First-principles data

Within r2SCAN+U, Cs2V4O9 [P42/m] is found to have a G-modulus of 19.7 GPa, a Young's modulus of elasticity of 51.1 GPa, a negative ratio of transverse to axial strain of 0.30, a D_calc of 4.06 g/cm3, a bulk modulus under hydrostatic loading of 41.3 GPa and a universal elastic anisotropy (AU) of 1.3.

Rh2CrAl [Fm-3m, #225] was studied in r2SCAN, where its E_f equals -0.65 eV atom⁻¹.

BaRhPdSn2 [I-4m2, #119] was studied in r2SCAN, where its average net Bader charge per Ba atom equals 1.32 e, its average net Bader charge per Rh atom equals -0.78 e, its average net Bader charge per Pd atom equals -0.71 e and its average net Bader charge per Sn atom equals 0.09 e.

AgCuCrF6 [C2/c] was studied in HSE06, where its maximum absolute site-projected moment within Cr spheres equals 2.40 μB and its maximum absolute site-projected moment within Cu spheres equals 0.83 μB.